CaN4O8Ta4Zn3 (P-42m)
functional: DFT-PBEsol
remark: doubtful: the gap is so narrow that the bands may be inverted
harmonic mean of the directional hole effective masses: 0.380 m₀

BrINbSe2 (P-1), free-standing 2D crystal, 2 layers
functional: HSE12s
remark: doubtful
harmonic mean of the directional hole effective masses: 1.451 m₀

O4Rb4Si (P-1)
functional: DFT-r2SCAN
remark: doubtful
harmonic mean of the directional hole effective masses: 5.041 m₀

Li2NbSe4V (P-6m2)
functional: DFT-r2SCAN
harmonic mean of the directional hole effective masses: 0.938 m₀

AlGaS3 (Cc)
functional: vdW-DF2
harmonic mean of the directional hole effective masses: 0.805 m₀
enthalpy of mixing ΔH_mix from the I41md end members Ga2S3 and Al2S3: 2.331 meV per atom

Al4As2NP (I-42m)
functional: DFT-PBEsol
remark: doubtful
harmonic mean of the directional hole effective masses: 0.355 m₀

InGa2S2Se (Cm)
functional: r2SCAN+D3(BJ)
harmonic mean of the directional hole effective masses: 0.689 m₀

Al2In3N6Sc (P31m)
functional: MS2
harmonic mean of the directional hole effective masses: 0.525 m₀
enthalpy of mixing ΔH_mix from the P3m1 end members AlInN2 and ScInN2: -12.26 meV per atom

GeMgO4Zn (Imma)
functional: mBJ
remark: doubtful
harmonic mean of the directional hole effective masses: 1.750 m₀

Mo4S5Se2Te (Pm)
functional: r2SCAN+D3(BJ)-ATM+SOC
harmonic mean of the directional hole effective masses: 0.911 m₀

Bi4S2Sb2Te7 (P1)
functional: rVV10
remark: doubtful: the gap is so narrow that the bands may be inverted
harmonic mean of the directional hole effective masses: 0.175 m₀

Cu2ZnBr4 (P-42m)
functional: DFT-PBEsol
harmonic mean of the directional hole effective masses: 0.905 m₀
Hill-averaged shear modulus GH: 11.67 GPa
Hill-averaged Young's modulus: 30.75 GPa
elastic stiffness coefficient c11: 37.09 GPa
elastic stiffness coefficient c12: 21.56 GPa
elastic stiffness coefficient c13: 24.48 GPa